First-principles data

Task: estimate the r²SCAN with HSE06 band edges result for a vacancy on the Bi sublattice in calcium bismuth hafnium oxide CaBi₂HfO₆ (R3) (3a site, fractional coordinates 0, 0, 0.71, growth limit where the defect forms most readily).
Answer: formation energy E_f of the defect with charge +3 for a Fermi level at the top of the valence band 0.73 eV and formation energy E_f of the defect with charge -3 for a Fermi level at the top of the valence band 6.62 eV

Task: estimate the HSE06 result for a vacancy on the Ga sublattice in Ga₄CdP₄S (R3m) (3a site at (0, 0, 0.59)) (remark: further charges may be stable).
Answer: E(+/0) - E_VBM 0.59 eV, E_CBM - E(+/0) 1.77 eV, E(0/2−) - E_VBM 0.77 eV, E_CBM - E(0/2−) 1.59 eV, E(2−/3−) - E_VBM 1.25 eV and E_CBM - E(2−/3−) 1.11 eV